gaseous AlMe(NH3), name: ammine(methyl)aluminium by ωB97M-V//ωB97X-D3(BJ) => Al 3s contribution to the orbital from which the electron is removed in vertical ionisation 44 %, Al 3p contribution to the orbital from which the electron is removed in vertical ionisation 26 %, C 2p contribution to the orbital from which the electron is removed in vertical ionisation 15 %, H 1s contribution to the orbital from which the electron is removed in vertical ionisation 4 %, proportion of the orbital losing an electron on vertical ionization that is not described by the free atoms' occupied shells 5 %, RMS radius of the orbital vacated by vertical ionization 1.9 angstrom
amorphous 1:1:2 indium-gallium-zinc oxide, Zn atom (bonded to 4 O; 3.53 Å from the defect) at an O vacancy holding one H (charge +1; as H on metal; the missing O was bonded to 1 Ga and 2 Zn; nearest metals Ga at 1.8 Å, Zn at 2.0 Å, Zn at 2.5 Å, Zn at 3.5 Å and Zn at 3.7 Å) by DFT-r2SCAN (remark: not checked against measurements; a learned potential made the glass; without the cell's charged background, about 0.2 eV higher per unit of positive charge; with the core hole its sign may differ) => initial-state ΔBE(Zn 1s) vs. the Zn mean in the defect-free film 0.03 eV, initial-state zinc 1s core-electron binding energy minus that of the same atom without the defect 0.13 eV
amorphous WO3 with 4.1 OH per nm² (a model of tungsten's native oxide), H2O adsorbed on a full inhibitor layer of butanethiol (bound by BuSH + OH* → C4H9S* + H2O; 4.1 per nm²), 1.46 nm² cell, gas at 10 Pa by transition-state theory on HSE06-D3(BJ)//r2SCAN+rVV10 (remark: r2SCAN+rVV10 missed its lab check on layers' densities and losses; one patch of a glass that a learned potential made) => log10 of the equilibrium fractional coverage by the intact molecule at 250 °C, ignoring reactions -7.2
gaseous HfCl3(NiPr2), name: trichloro(diisopropylamido)hafnium by ωB97X-D3(BJ) => q$_{Hirshfeld}$(Hf) 0.63 e, least positive Hirshfeld partial charge among the chlorine atoms -0.22 e, most positive Hirshfeld charge on a single Cl atom -0.19 e, Hirshfeld charge on the diisopropylamido ligand -0.01 e
the aqueous cleavage of the Si-O bond of Si(OH)2F-OSi(OH)3 (a cluster model of SiO2) by H2SO4, 3 further explicit waters, etchant at 1 mol/L, its parts already together, associative path by LC-ωPBE-D3(BJ)/SMD//B3LYP-D4 (remark: this method missed its lab check; the change with temperature is unreliable) => per-bond log10 TST rate (rate in s⁻¹) for 1 M preassociated etchant at T = 80 °C 0.2, per-bond log10 TST rate (rate in s⁻¹) for 1 M preassociated etchant at T = 160 °C 0.4
fcc Cu(111) / Os2Al3-type Os2Al3(110) junction, listed from the bottom up, matched at 12:2 surface cells, strained by up to 2.3%, each crystal's close-packed rows turned from the last one's by 12° by PBEsol + Landauer transport (remark: the same calculation in r2SCAN missed its lab check on sharp joins of pure metals; an idealized interface) => RA 2.41 fΩ m², mean electron reflectivity seen from the lower Cu 76.0 %, average reflection probability of electrons arriving from the overlying Os$_{2}$Al$_{3}$ 53.2 %, G/A (Landauer) 0.2678 ×10¹⁵ S/m²
InGaZnO$_{4}$ in a low-density amorphous state at 4.75 g/cm³, O atom (bonded to 3 In at 2.05 to 2.12 Å), defect-free, quenched sample 8 by r2SCAN with semicore states (remark: such values missed their lab check; a learned potential made the glass) => nuclear quadrupole coupling constant C_Q of ¹⁷O 4.49 MHz
gas-phase dissociation CH2(SiMe3)2 → (CH3)3SiCHSi(CH3)3 + H, parent molecule: bis(trimethylsilyl)methane by ωB97M-V//ωB97X-D3(BJ) (remark: not checked against measurements) => bond cleavage energy at 0 K 4.20 eV